r²SCAN+rVV10 run on CuAu-ordered CuAlSe2 (space group P-4m2) finished: electron occupation of the 3d subshell per copper atom = 9.7, centre of gravity of the occupied Cu 3d states with respect to the top of the valence band = -2.44 eV, electron occupation of the 3p subshell per aluminum atom = 1.8, electron occupation of the 4p subshell per selenium atom = 4.6, centre of gravity of the occupied Se 4p states with respect to the top of the valence band = -3.49 eV
DFT-r2SCAN run on Y2Ta4Al3C3 (space group C2/c) finished: electron occupation of the 4d subshell per yttrium atom = 2.1, normalized first moment of the occupied Y 4d projected density of states about EF = -2.75 eV, electron occupation of the 5d subshell per tantalum atom = 3.8, normalized first moment of the occupied Ta 5d projected density of states about EF = -3.20 eV, electron occupation of the 3p subshell per aluminum atom = 2.4, normalized first moment of the occupied Al 3p projected density of states about EF = -3.09 eV